Simulation summary

tetragonal Hf₂MnIr in I4/mmm by mBEEF → D(E) averaged from about 0.4 eV below to about 0.4 eV above EF 0.301 states/eV per atom
orthorhombic TaCoNi in Imma by mBEEF → D(E) averaged from about 0.4 eV below to about 0.4 eV above EF 1.019 states/eV per atom
triclinic PtGeSe₂Te₂ in P1̄ by r2SCAN-L → D(E) averaged from about 0.4 eV below to about 0.4 eV above EF 0.396 states/eV per atom
Cd3Cu2ZnO6 in C2 by BLYP (remark: doubtful: the run may have ended in a false, metastable or unconverged electronic or spin state) → D(E) averaged from about 0.4 eV below to about 0.4 eV above EF 0.646 states/eV per atom, largest on-site spin moment 0.000 μ_B
tetragonal ordered Eu₅Mg₀.₅Cd₀.₅ in I4/mmm by r²SCAN → D(E) averaged from about 0.4 eV below to about 0.4 eV above EF 2.429 states/eV per atom, spin polarization P close to the Fermi level 65.13 %, Hill shear modulus 11.13 GPa, Young's modulus E in the Hill approximation 26.94 GPa, elastic constant C11 28.82 GPa, elastic constant C12 8.40 GPa
orthorhombic V₃CN₂ in Ima2, on the lattice of Ta3CN2 by SCAN → D(E) averaged from about 0.4 eV below to about 0.4 eV above EF 0.386 states/eV per atom
tetragonal Ba₂Sr₂InGa₃Al₄ in I4mm by GGA-PBEsol → D(E) averaged from about 0.4 eV below to about 0.4 eV above EF 0.367 states/eV per atom
tetragonal Ti₃Nb₃C₄N₂ in P4mm by HSE → D(E) averaged from about 0.4 eV below to about 0.4 eV above EF 0.290 states/eV per atom
monoclinic W₂Nb₂Te₅Se₃ in Pm by r2SCAN+rVV10 → D(E) averaged from about 0.4 eV below to about 0.4 eV above EF 0.421 states/eV per atom
Ca8CdPd3 in P422 by r2SCAN+D3(BJ)-ATM → D(E) averaged from about 0.4 eV below to about 0.4 eV above EF 0.660 states/eV per atom
tetragonal BaSr₂MgO in P4/mmm by r²SCAN → D(E) averaged from about 0.4 eV below to about 0.4 eV above EF 0.644 states/eV per atom, highest phonon frequency at q = 0 for the cell used in the calculation 205.2 cm^-1
tetragonal Mg₄IrCu in I422 by r²SCAN → D(E) averaged from about 0.4 eV below to about 0.4 eV above EF 0.271 states/eV per atom
karelianite (divanadium trioxide) by GGA-PBEsol → D(E) averaged from about 0.4 eV below to about 0.4 eV above EF 0.514 states/eV per atom, spin polarization P close to the Fermi level 22.62 %, largest on-site spin moment 0.868 μ_B; vs experiment: ordered moment = 1.2 μB (for V)
PdPtSb2 in P-3m1 by LDA (VWN) → D(E) averaged from about 0.4 eV below to about 0.4 eV above EF 0.501 states/eV per atom
orthorhombic YTiB₄ in Pmmm, 1 + 1 superlattice by MS0 → D(E) averaged from about 0.4 eV below to about 0.4 eV above EF 0.221 states/eV per atom
trigonal Pt₅S₃Se₅Te₂ in P3m1 by r2SCAN-L → D(E) averaged from about 0.4 eV below to about 0.4 eV above EF 0.253 states/eV per atom
orthorhombic MgNi₂As₂ in Fmmm by GGA-PBEsol → D(E) averaged from about 0.4 eV below to about 0.4 eV above EF 0.464 states/eV per atom, highest phonon frequency at q = 0 for the cell used in the calculation 289.8 cm^-1
CoRhAg2Te8 in C2/m by r²SCAN → D(E) averaged from about 0.4 eV below to about 0.4 eV above EF 0.364 states/eV per atom, highest phonon frequency at q = 0 for the cell used in the calculation 237.1 cm^-1, ΔE_mix vs. P2/m RhAgTe₄ and P2/m CoAgTe₄ -1.019 meV/atom
Ti3Ir2Ga3 in P-62m by AM05 → D(E) averaged from about 0.4 eV below to about 0.4 eV above EF 0.519 states/eV per atom
tetragonal Ta₂WZn in P4/mmm by optB88-vdW → D(E) averaged from about 0.4 eV below to about 0.4 eV above EF 0.499 states/eV per atom
Lu2InSn3O6 in C2/m by DFT-LDA → D(E) averaged from about 0.4 eV below to about 0.4 eV above EF 0.132 states/eV per atom
monoclinic SrCa₂Ag₂Zn in C2/m by GGA-PBEsol → D(E) averaged from about 0.4 eV below to about 0.4 eV above EF 0.719 states/eV per atom, Hill shear modulus 15.99 GPa, Young's modulus E in the Hill approximation 41.90 GPa, highest phonon frequency at q = 0 for the cell used in the calculation 180.6 cm^-1, ΔE_mix vs. Cmmm Ca₃Ag₂Zn and Cmmm Sr₃Ag₂Zn 14.13 meV/atom, νH 0.310
trigonal Pb₄S₃SeTe₄ in P3m1 by DFT-LDA → D(E) averaged from about 0.4 eV below to about 0.4 eV above EF 0.842 states/eV per atom
tetragonal WRu₃Si₂ in P4/mmm by HSE → D(E) averaged from about 0.4 eV below to about 0.4 eV above EF 0.282 states/eV per atom
orthorhombic Co₂Al₂SnSi in Imma by GAM → D(E) averaged from about 0.4 eV below to about 0.4 eV above EF 0.458 states/eV per atom, spin polarization P close to the Fermi level 4.92 %, largest on-site spin moment 0.524 μ_B
MoMnIrSi in Imm2 by r2SCAN+rVV10 (remark: doubtful) → D(E) averaged from about 0.4 eV below to about 0.4 eV above EF 0.307 states/eV per atom, spin polarization P close to the Fermi level 51.34 %, largest on-site spin moment 3.060 μ_B
rhombohedral ordered Zr₀.₂₅Ti₀.₇₅Te₂ in R3̄m by DFT-LDA (remark: doubtful) → D(E) averaged from about 0.4 eV below to about 0.4 eV above EF 0.495 states/eV per atom
orthorhombic niobium(II) sulfide in Pnma, on the lattice of VS by r²SCAN → D(E) averaged from about 0.4 eV below to about 0.4 eV above EF 0.471 states/eV per atom
tetragonal HfAg in P4/nmm by HSE → D(E) averaged from about 0.4 eV below to about 0.4 eV above EF 0.427 states/eV per atom
orthorhombic Au₃SnSb₂ in Fmmm by HSE → D(E) averaged from about 0.4 eV below to about 0.4 eV above EF 0.386 states/eV per atom
Ti5NbN6 in P-3m1 by GGA-PBEsol → D(E) averaged from about 0.4 eV below to about 0.4 eV above EF 0.423 states/eV per atom, Hill shear modulus 190.8 GPa, Young's modulus E in the Hill approximation 473.8 GPa, elastic constant C11 541.1 GPa, elastic constant C12 168.3 GPa, elastic constant C13 204.5 GPa
monoclinic SnPbGe₃Si₃ in Pm by N12 → D(E) averaged from about 0.4 eV below to about 0.4 eV above EF 0.096 states/eV per atom